DFT results

K6Au2Si3Ge5 (space group Pm) by WC (remark: doubtful: it includes the strain energy of another functional's geometry) -> energy of mixing ΔE_mix (reference states: K3AuGe4 and K3AuSi4, both in space group Pmmn) 6.292 meV per atom